Formula  Space group  Case  Functional  Remark  Result
BeCdSe2  Pmn21  -  DFT (LDA)  doubtful  hole effective mass (harmonic mean over directions) 0.726 m_0
AlAsSiS  -  substitutional In on the Al site in a sheet, sublattice concentration 1/12  GAM  doubtful  ionisation energy 5.70 eV
HfZr2PtTe8  P3m1  substitutional Se on the Te site (site 3 of 8), sublattice concentration 1/32  rVV10  -  substitution energy -0.63 eV
Pb3Sn2SeTe4 (100)  I4/mmm  4.5 Å thick film  r²SCAN+SOC  doubtful: it includes the strain energy of another functional's geometry  surface energy per unit area 0.17 J/m²
Ta2VSi2  P4/mbm  -  PET-OMat-S (machine-learned potential)  -  minimum optical phonon frequency ω_min at the Γ point (imaginary modes negative) 82.60 1/cm
Cu2InSe2S  Cc  neutral Se-site vacancy (next to 3 Cu and 1 In), pure-element reservoirs, 36-atom supercell  DFT (LDA)  doubtful: it includes the strain energy of another functional's geometry  defect formation energy 1.93 eV
La2Au3Ag  Fmmm  substitutional Hg on the Au site (site 1 of 2), sublattice concentration 1/18  DFT-HSE06  -  substitution energy 0.21 eV
CdI2-type hafnium ditelluride  -  substitutional Ag on the Hf site, sublattice concentration 1/9  r²SCAN+D3(BJ)  -  density of states within about 0.4 eV of the Fermi energy 0.294 states/eV per atom
Rh3Ni  Pmmm  -  HSEsol  -  calculated bandgap 0.00 eV
InGa7TeSe7  P1  neutral Se vacancy (site 5 of 7), 32-atom cell, from the pure elements  GAM  doubtful: it includes the strain energy of another functional's geometry  defect formation energy 2.34 eV
Sc2InSi2  P4/mbm  -  DFT-HSE06  -  density of states within about 0.4 eV of the Fermi energy 0.311 states/eV per atom
ordered PtS0.5SeTe0.5  P21  freestanding sheet, number of layers: 3  mTASK  doubtful  ionisation energy 5.67 eV
Co2FeSi  Fm-3m  substitutional Ge on the Co site, sublattice concentration 1/16  DFT-PBEsol  -  density of states within about 0.4 eV of the Fermi energy 1.040 states/eV per atom; near-E_F spin polarization -63.60 %; total spin magnetic moment of the cell 39.04 μ_B; maximum local spin moment 2.701 μ_B
AuCu6Sn5  P-6m2  -  AM05  -  density of states within about 0.4 eV of the Fermi energy 0.365 states/eV per atom
Sc2InSe (11-20)  R-3m  3.6 Å thick film  DFT (LDA)  -  workfunction 3.79 eV
CuGa2Te4  P-42m  -  DFT-PBEsol  -  density of states within about 0.4 eV of the Fermi energy 0.429 states/eV per atom